Calculated properties

## rhombohedral NdBrF$_2$ [#166]
r2SCAN+rVV10 results
electron self-trapping energy: 0.54 eV
self-trapped electron level depth: 1.72 eV

## orthorhombic BiTiNbO$_6$ [#33]
r²SCAN results
electron self-trapping energy: 0.27 eV
self-trapped electron level depth: 1.04 eV
Ti-site electron polaron level below the conduction band edge: 1.04 eV

## trigonal LaHfSbO$_6$ [#149]
r²SCAN results
electron self-trapping energy: 0.55 eV
self-trapped electron level depth: 1.98 eV

## tetragonal SrGa$_2$Br$_6$ [#84]
r²SCAN results
electron self-trapping energy: 1.11 eV
self-trapped electron level depth: 2.47 eV
self-trapping energy E$_{ST}$ of an electron polaron on a metal or metalloid atom: 1.11 eV